Simulation summary

Calculations on an O vacancy holding one H in amorphous InGaZnO4 (cooled at 3 K/ps) (Fermi level at the conduction band minimum, against ½O2 and ½H2) with DFT-HSE06 (remark: a learned potential made the glass; not checked against measurements; some of its traps are shallow in r2SCAN, and may ionise in a larger cell) yield a formation energy spread (1σ) over sites at charge -1 of 0.48 eV.